Calculated properties

An O atom (bonded to 3 In and 1 Zn; to 4 In without the defect; 3.20 Å from the defect) at an O vacancy (charge +2; the missing O was bonded to 1 In, 1 Ga and 2 Zn; nearest metals Zn at 2.2 Å, In at 2.5 Å, Ga at 2.7 Å, Zn at 3.0 Å and In at 3.5 Å) in amorphous InGaZnO4 cooled from the melt at 3 K/ps was studied in HSE06 on r2SCAN geometries (remark: such values missed their lab check; a learned potential made the glass; includes a lasting rearrangement of the glass; the sign means little, as η is near 1), where its ¹⁷O quadrupole coupling constant (C_Q) equals -2.54 MHz.
thermally activated (plasma-free) ALD of CoAl on CoAl(110) exposing both Al and Co, exposures in the order CoCl2, AlCl3, H2 (doses: 10 Pa for 2 s then 100 Pa for 10 s then 100 Pa for 10 s, with 5 s purges) was studied in a mean-field microkinetic model on r2SCAN+rVV10//rev-vdW-DF2 (worse than guessing on published processes) (remark: this model missed its lab check; growth from the precursor alone may be false; saturation is unsure, as dense layers rebuild the surface; the slab's lower magnetic state isn't used; no growth of CoAl; that may be false, as this functional puts deposition too far uphill), where its net Al growth per cycle at 200 °C equals 0.00 atoms/nm² and its net Co growth per cycle at 200 °C equals 0.012 atoms/nm².